| Formula | System | Theory | Remark | Result |
|---|---|---|---|---|
| amorphous In-Ga-Zn oxide (In:Ga:Zn = 2:1:3) | Zn atom (bonded to 5 O; 2.41 Å from the defect) at interstitial H (charge -1; as a hydroxyl; nearest metals Zn at 2.4 Å, Ga at 2.4 Å, In at 2.6 Å, In at 2.8 Å and Zn at 3.0 Å) | HSE06 on r2SCAN geometries | such values missed their lab check; a learned potential made the glass; metals trap two of the electrons, and in HSE06 such forms are almost never as stable as charge +1; the sign means little, as η is near 1 | ⁶⁷Zn quadrupole coupling constant (C_Q) -26.1 MHz |
| amorphous oxide of In and Zn in the atomic ratio 1:2 | Zn atom (bonded to 4 O; 3.42 Å from the defect) (the higher in coupling of 2 such) at an O vacancy holding one H (charge -1; as H on metal; the missing O was bonded to 4 Zn; nearest metals Zn at 1.8 Å, Zn at 1.8 Å, Zn at 2.0 Å, Zn at 2.1 Å and Zn at 2.9 Å) | r²SCAN | such values missed their lab check; a learned potential made the glass; it may ionize in a larger cell; metals trap two of the electrons, and in HSE06 such forms are almost never as stable as charge +1 | ⁶⁷Zn quadrupole coupling constant (C_Q) 18.7 MHz; electric field gradient asymmetry parameter 0.67 |